{"compound": "PtRuCrW", "space_group": "Pmmm, orthorhombic", "method": "r²SCAN", "absolute local spin moment on Cr including SOC [Bohr magnetons]": 2.08}
{"compound": "NpPbAg2Br8", "space_group": "P-1, triclinic", "method": "r2SCAN+U", "absolute local spin moment on Np including SOC [Bohr magnetons]": 2.85, "total spin magnetic moment with spin-orbit coupling [μB per formula unit]": 2.88}
{"compound": "Pu2BaK2O7", "space_group": "I4/mmm, tetragonal", "method": "r2SCAN+U", "absolute local spin moment on Pu including SOC [Bohr magnetons]": 2.46}
{"compound": "TaSrBa2O6", "space_group": "P21/c, monoclinic", "method": "r²SCAN", "absolute local spin moment on O including SOC [Bohr magnetons]": 0.16, "total spin magnetic moment with spin-orbit coupling [μB per formula unit]": 1.00}
{"compound": "PuYNa2S4", "space_group": "P2/m, monoclinic", "method": "r²SCAN", "absolute local spin moment on Pu including SOC [Bohr magnetons]": 4.53, "total spin magnetic moment with spin-orbit coupling [μB per formula unit]": 4.85}
{"compound": "CuPtWO6", "space_group": "Pc", "method": "r²SCAN", "absolute local spin moment on Cu including SOC [Bohr magnetons]": 0.66}
{"compound": "NiBiAc2O6", "space_group": "C2/m, monoclinic", "method": "r2SCAN+U", "absolute local spin moment on Ni including SOC [Bohr magnetons]": 1.59, "total spin magnetic moment with spin-orbit coupling [μB per formula unit]": 1.16}
{"compound": "UMn2Sr3O9", "space_group": "P-3m1, trigonal", "method": "r2SCAN+U", "absolute local spin moment on Mn including SOC [Bohr magnetons]": 3.47, "absolute local spin moment on U including SOC [Bohr magnetons]": 0.15, "total spin magnetic moment with spin-orbit coupling [μB per formula unit]": 7.98}
{"compound": "CsZn2MnI8", "space_group": "R-3", "method": "r2SCAN+U+rVV10", "absolute local spin moment on Mn including SOC [Bohr magnetons]": 4.58, "total spin magnetic moment with spin-orbit coupling [μB per formula unit]": 4.70}
{"compound": "Cu2Te2O5Br2", "space_group": "P-4", "method": "r2SCAN+U", "absolute local spin moment on Cu including SOC [Bohr magnetons]": 0.65}
{"compound": "GaIrRuMn", "space_group": "F-43m, cubic", "method": "r²SCAN", "absolute local spin moment on Mn including SOC [Bohr magnetons]": 3.44}
{"compound": "InMnIBr4", "space_group": "C2/m, monoclinic", "method": "r2SCAN+U+rVV10", "absolute local spin moment on Mn including SOC [Bohr magnetons]": 4.46}
{"compound": "plutonium tetraiodide (PuI4)", "space_group": "P-1, triclinic", "method": "r2SCAN+rVV10", "absolute local spin moment on Pu including SOC [Bohr magnetons]": 4.20, "absolute local spin moment on I including SOC [Bohr magnetons]": 0.07}
{"compound": "AcVAsO6", "space_group": "P312", "method": "r2SCAN+U", "absolute local spin moment on V including SOC [Bohr magnetons]": 0.81}
{"compound": "HgNi2F6", "space_group": "P-31m", "method": "r2SCAN+U", "absolute local spin moment on Ni including SOC [Bohr magnetons]": 1.74}
{"compound": "Pt2Co", "space_group": "Pnma, orthorhombic", "method": "r²SCAN", "absolute local spin moment on Co including SOC [Bohr magnetons]": 2.25, "absolute local spin moment on Pt including SOC [Bohr magnetons]": 0.35, "total spin magnetic moment with spin-orbit coupling [μB per formula unit]": 2.80}
{"compound": "PuMgNa2Cl8", "space_group": "P2/m, monoclinic", "method": "r2SCAN+rVV10", "absolute local spin moment on Pu including SOC [Bohr magnetons]": 3.66, "total spin magnetic moment with spin-orbit coupling [μB per formula unit]": 3.84}
{"compound": "PuAgAc2O8", "space_group": "P-1, triclinic", "method": "r²SCAN", "absolute local spin moment on Pu including SOC [Bohr magnetons]": 0.93, "total spin magnetic moment with spin-orbit coupling [μB per formula unit]": 0.94}
{"compound": "Li2UGeSe4", "space_group": "P2/m", "method": "r²SCAN", "absolute local spin moment on U including SOC [Bohr magnetons]": 1.88}
{"compound": "VPbCsI6", "space_group": "P1, triclinic", "method": "r2SCAN+U+rVV10", "absolute local spin moment on V including SOC [Bohr magnetons]": 2.01, "total spin magnetic moment with spin-orbit coupling [μB per formula unit]": 2.01}
{"compound": "TlNpO5C", "space_group": "P63/mmc, hexagonal", "method": "r2SCAN+U", "absolute local spin moment on Np including SOC [Bohr magnetons]": 1.50}
{"compound": "Rb3CmSb2O6", "space_group": "P-3m1, trigonal", "method": "r²SCAN", "Cm spin moment magnitude (with SOC) [Bohr magnetons]": 6.22}
{"compound": "BiSc4Sb2", "space_group": "I-42d, tetragonal", "method": "r²SCAN", "absolute local spin moment on Sc including SOC [Bohr magnetons]": 0.50, "total spin magnetic moment with spin-orbit coupling [μB per formula unit]": 2.99}
{"compound": "LaFe6Sn6", "space_group": "P6/mmm", "method": "r²SCAN", "absolute local spin moment on Fe including SOC [Bohr magnetons]": 2.85}